Computed values

We ran GGA-PBEsol on Mn₅Ga₂Ge (I4̄m2) (biaxially strained by -2% in the (001) plane) (remark: not the ground state) and found that its density of electronic states g(E) within roughly 0.4 eV on either side of the Fermi level is 1.045 states/eV per atom, its highest spin moment of any atom is 2.413 μB, its elastic strain energy is 3.929 meV/atom and its average in-plane stress (tensile positive) is -3.063 GPa.

We ran GGA-PBEsol on Co₆Pd₂SiGe₃ (P3m1) and found that its density of electronic states g(E) within roughly 0.4 eV on either side of the Fermi level is 0.979 states/eV per atom, its spin polarization around the Fermi energy is -15.51 % and its highest spin moment of any atom is 0.389 μB.

When Mg₃TaO₄ (Cmmm) (using the Mg₃VO₄ cell parameters) is calculated with revTPSS, the density of electronic states g(E) within roughly 0.4 eV on either side of the Fermi level is 0.301 states/eV per atom.

We ran vdW-DF-C09 on Sr₂PtAuIn₁₂ (I4/mmm) and found that its density of electronic states g(E) within roughly 0.4 eV on either side of the Fermi level is 0.324 states/eV per atom.

We ran v2-sregTM on PdPt₃Se₈ (R3̄) (biaxially strained by +1.6% in the (0001) plane) and found that its density of electronic states g(E) within roughly 0.4 eV on either side of the Fermi level is 0.647 states/eV per atom.

When BaCr₂GaO₈ (P3̄) (ferromagnetic order) is calculated with r²SCAN, the density of electronic states g(E) within roughly 0.4 eV on either side of the Fermi level is 0.416 states/eV per atom, the spin polarization around the Fermi energy is 98.76 % and the highest spin moment of any atom is 0.545 μB.

When Mg₄Sc₆HfZr (I4/mmm) (biaxially strained by +2% in the (001) plane) is calculated with HSE, the density of electronic states g(E) within roughly 0.4 eV on either side of the Fermi level is 0.736 states/eV per atom, the elastic strain energy is 3.096 meV/atom and the average in-plane stress (tensile positive) is 1.110 GPa.

When MnRh2WO8 (Cmmm) (-3.6% biaxial strain in the (100) plane) is calculated with OFR2, the density of electronic states g(E) within roughly 0.4 eV on either side of the Fermi level is 0.364 states/eV per atom, the spin polarization around the Fermi energy is 6.94 % and the highest spin moment of any atom is 2.598 μB.

When Mn₃Pt (P4̄m2) is calculated with r²SCAN, the density of electronic states g(E) within roughly 0.4 eV on either side of the Fermi level is 0.620 states/eV per atom and the highest spin moment of any atom is 3.492 μB. In experiments on Mn3Pt (phase not stated), the ordered moment is 3 μB (for Mn, triangular structure, neutron diffraction).

When Ag₁₂NiIn₃ (P4/mmm) (uniaxial [001] strain of +1.2%) is calculated with r²SCAN, the density of electronic states g(E) within roughly 0.4 eV on either side of the Fermi level is 0.342 states/eV per atom, the elastic strain energy is 0.296 meV/atom and the stress along the uniaxial loading direction (positive for tension) is 0.549 GPa.

When GeIn4STe6 (P-3m1) (-2% biaxial strain in the (0001) plane) is calculated with WC, the density of electronic states g(E) within roughly 0.4 eV on either side of the Fermi level is 0.335 states/eV per atom.

When GdCo2Ge2 (I4/mmm) (+3% shear strain between [001] and [100]) is calculated with GGA-PBEsol, the density of electronic states g(E) within roughly 0.4 eV on either side of the Fermi level is 0.729 states/eV per atom, the elastic strain energy is 3.985 meV/atom and the shear stress τ is 2.780 GPa.

When CoRhNi₁₀ (I4/mmm) (sheared by +1.5% between the [001] and [110] axes) is calculated with GGA-PBEsol, the density of electronic states g(E) within roughly 0.4 eV on either side of the Fermi level is 1.429 states/eV per atom, the spin polarization around the Fermi energy is -56.93 %, the highest spin moment of any atom is 1.752 μB, the elastic strain energy is 1.169 meV/atom and the shear stress τ is 2.325 GPa.

We ran r²SCAN on Y₂Ag₂MgGa₂ (P1) (Cm ordering) and found that its density of electronic states g(E) within roughly 0.4 eV on either side of the Fermi level is 0.531 states/eV per atom and its energy difference ΔE with respect to the C2/m ordered configuration is 38.22 meV/atom.

We ran OFR2 on GeGa₄STe₆ (P3̄m1) (using the GeIn₄STe₆ cell parameters) and found that its density of electronic states g(E) within roughly 0.4 eV on either side of the Fermi level is 0.456 states/eV per atom.

We ran GGA-PBEsol on GaVSe₄ (Pnc2) (remark: doubtful: the average over energy may be far from the value at the Fermi level itself, and can even change the other way) and found that its density of electronic states g(E) within roughly 0.4 eV on either side of the Fermi level is 0.580 states/eV per atom.